| compound | space group | system | theory | remark | result |
|---|---|---|---|---|---|
| Fe₂HfN₂ | #164 | - | r²SCAN | - | volume per atom 11.3 A^3/atom |
| Re₆BeB₂ | #60 | - | r²SCAN | - | volume per atom 11.7 A^3/atom |
| Y3Mn5O12 | Pm | - | r²SCAN | - | ΔE_f -2.76 eV atom⁻¹ |
| Zn₃(SO₄)₂(TeO₃) | #1 | - | HSE | - | theoretical electronic band gap 5.74 eV |
| Zr₅NiSb₃ | #193 | - | r²SCAN | - | ΔE_f -0.80 eV atom⁻¹ |
| SrMnCl₄ | #88 | - | r2SCANh | - | energy gap at the r²SCANh level 5.53 eV; r²SCANh direct–fundamental gap difference 0.02 eV |
| GdAgSi | #187 | - | r²SCAN | - | ρ 7.77 g/cc; signed distance to the hull of all other phases (positive above) 75 meV/atom; cohesion energy 4.36 eV atom⁻¹; density of states at the Fermi level 0.42 per eV per atom |
| BiHg3Se4Cl | P63mc | - | HSE | - | theoretical electronic band gap 1.79 eV |
| UON | #62 | - | r²SCAN | - | ΔE_f -2.43 eV atom⁻¹ |
| CsAgBr₂ | #63 | - | optB86b-vdW | - | net magnetic moment μ 0.00 μB/atom |
| CoFe₂V₃O₈ | #166 | - | r²SCAN | - | volume per atom 10.4 A^3/atom |
| Ra₂SrBi₂ | #164 | - | r2SCAN+rVV10 | - | ρ 6.77 g/cc; signed distance to the hull of all other phases (positive above) 74 meV/atom; cohesion energy 3.07 eV atom⁻¹ |
| Mn₄NBr₅ | #164 | - | r2SCAN+U+rVV10 | the magnetic order is undecided | max. atomic moment 4.55 μB; net magnetization 0.00 T; magnitude of the spin polarisation P at the Fermi energy 0.0 %; energy change from FM to the most stable non-FM ordering -155 meV per magnetic atom |
| FePS | #198 | - | GGA-PBE | - | volume per atom 13.8 A^3/atom |
| La₄GeTeS₂Br₂ | #160 | - | r2SCAN+D4 | - | ΔE_f -2.04 eV atom⁻¹ |
| ZrVCrTl | F-43m | - | r2SCAN+rVV10 | - | max. atomic moment 3.55 μB; net magnetization 0.00 T; energy change from FM to the most stable non-FM ordering -667 meV per magnetic atom |
| Zr₃O₄SeS | #99 | - | r2SCAN+D4 | - | ΔE_f -3.08 eV atom⁻¹ |
| Pt5CuGa2 | I4/mmm | no spin | r²SCAN | - | shear modulus 88 GPa; Young's modulus 233 GPa |
| K₂OsSnH₆ | #225 | - | r²SCAN | - | ρ 5.12 g/cc; signed distance to the hull of all other phases (positive above) 254 meV/atom; cohesion energy 2.72 eV atom⁻¹ |
| Mn₂TlSbTe | #99 | - | a test of r2SCAN's magnetic order (no splitting calculated) | - | average altermagnetic splitting ⟨ΔE⟩ from HSE06 0.000 eV |
| Lu2In2Zr3O12 | P1 | - | r²SCAN | - | ΔE_f -3.24 eV atom⁻¹ |
| KCr3V2S8 | C2/m | - | HSE | - | bandgap calculated with the HSE06 hybrid functional 1.45 eV |
| Li13Ga5 | Amm2 | - | GGA-PBE | - | ρ 2.54 g/cc; signed distance to the hull of all other phases (positive above) 11 meV/atom; cohesion energy 2.14 eV atom⁻¹; density of states at the Fermi level 0.33 per eV per atom |
| Ti₂Ru | #139 | - | GGA-PBEsol | - | net magnetic moment μ 0.00 μB/atom |